formula, symmetry, functional, calculated band gap [eV]
rhombohedral La₂Ni₁₂Cu₅, "R-3m, rhombohedral", DFT-r2SCAN, 0.00
monoclinic C₁₂H₈CdCl₂N₂, "C2/c, monoclinic", DFT-HSE06, 3.53
tetragonal BaLaSe₂F, "P4/nmm, tetragonal", DFT-HSE06, 0.90
cubic AgAl₅Te₈, "F-43m, cubic", DFT-HSE06, 0.63
monoclinic SbTeAt, "C2/m, monoclinic", r²SCAN+rVV10, 0.80
cubic Ra₂RhNbO₆, "Fm-3m, cubic", DFT-HSE06, 2.67
CaNiAs, P-6m2, DFT-r2SCAN, 0.00
orthorhombic LuInO₃, "Pnma, orthorhombic", DFT-HSE06, 4.11